Calculated properties

1. HgZn3O4 [Pmn21], neutral O vacancy: r2SCAN meta-GGA change of the net moment by a vacancy 0.00 μB
2. LaIrSiN [P4/nmm], neutral N vacancy: r2SCAN meta-GGA change of the net moment by a vacancy 0.00 μB
3. ordered CdTe₀.₇₅Se₀.₂₅ [Pmm2], neutral vacant Cd site: r²SCAN+rVV10 change of the net moment by a vacancy 0.00 μB
4. Sr₂GeO₄ [P2₁/c], neutral vacant O site: HSE06 hybrid DFT change of the net moment by a vacancy 0.00 μB
5. SrPdIn₄ [Cmcm], neutral vacant In site: r2SCAN meta-GGA change of the net moment by a vacancy 0.00 μB
6. YRhIn₂ [Cmcm], neutral vacant Y site: r2SCAN meta-GGA change of the net moment by a vacancy 0.00 μB
7. Cu₂In₂SeS₃ [C2], neutral vacant In site: r2SCAN meta-GGA change of the net moment by a vacancy 0.83 μB
8. NiGeTeO₆ [P3̄1c], neutral vacant Ni site: r²SCAN+U change of the net moment by a vacancy 3.95 μB
9. In₂GeTe [I4̄2d], neutral vacant Ge site: r²SCAN+rVV10 change of the net moment by a vacancy 0.00 μB
10. β-Sr₂SiO₄, neutral vacant O site: r2SCAN meta-GGA change of the net moment by a vacancy 0.00 μB
11. Ba₂CuO₃ [Immm], neutral vacant O site: r²SCAN+rVV10 change of the net moment by a vacancy 0.00 μB
12. orthorhombic LiGaSe₂, neutral vacant Ga site: r2SCAN meta-GGA change of the net moment by a vacancy 1 μB
13. HfNbO₄ [C2/m], neutral vacant Nb site: r2SCAN meta-GGA change of the net moment by a vacancy 1 μB
14. Al₂Te₂Se [Imm2], neutral vacant Al site: r²SCAN+rVV10 change of the net moment by a vacancy 1 μB
15. hexagonal BaTcO₃, neutral vacant O site: r2SCAN meta-GGA change of the net moment by a vacancy 0.00 μB
16. MgAl₂O₄ spinel [Fd3̄m], neutral vacant O site: r²SCAN+U change of the net moment by a vacancy 0.00 μB
17. La₂GeS₅ [P2₁/c], neutral vacant La site: r2SCAN meta-GGA change of the net moment by a vacancy 1 μB
18. Ba₄Ag₄Si₂Te₉ [Pbam], neutral vacant Ag site: r2SCAN meta-GGA change of the net moment by a vacancy 0.00 μB
19. Ru2WSi [P4/mmm], neutral W vacancy: r2SCAN meta-GGA change of the net moment by a vacancy 0.00 μB
20. MgCd₂Te₃ [I4̄m2], neutral vacant Te site: r²SCAN+rVV10 change of the net moment by a vacancy 0.00 μB
21. Tl₂Zr₃Te₆ [C2/m], neutral vacant Zr site: r²SCAN+rVV10 change of the net moment by a vacancy 0.00 μB
22. LiNiSnO₄ [Imma], neutral vacant O site: r²SCANh change of the net moment by a vacancy 2 μB
23. AgMgF3 [Pnma], neutral Ag vacancy: r²SCAN+rVV10 change of the net moment by a vacancy 1 μB
24. Sc4Pd3In [Im-3m], neutral In vacancy: r2SCAN meta-GGA change of the net moment by a vacancy 0.00 μB